First-principles data

RPA@r²SCAN predicts that GaS in P63/mmc has a structural energy difference relative to the R3m form of 421.7 meV/atom.
MS2 predicts that CuAu-ordered GaAlN₂ in P-4m2, no. 115 has a structural energy difference relative to the R3m form of -2.71 meV/atom.
PET-OMat-S (machine-learned potential) predicts that aluminium monotelluride (AlTe) in F-43m, no. 216 (remark: doubtful: it includes the strain energy of another functional's geometry) has a structural energy difference relative to the R3m form of 409.3 meV/atom.
RPA@r²SCAN gives Zr2GaC in R-3m a structural energy difference relative to the R3m form of -13.81 meV/atom.
r²SCAN+D3(BJ)-ATM predicts that ZnHOF in Pmn21 has a structural energy difference relative to the R3m form of -14.12 meV/atom.
DFT (r2SCAN) gives B8 magnesium telluride a structural energy difference relative to the R3m form of 60.38 meV/atom.
DFT (r2SCAN) gives Zn₂SSe in P-4m2, no. 115 a structural energy difference relative to the R3m form of -2.61 meV/atom.
AM05 gives Mo₂GaC in P-6m2, no. 187 (remark: doubtful: it includes the strain energy of another functional's geometry) a structural energy difference relative to the R3m form of 66.57 meV/atom.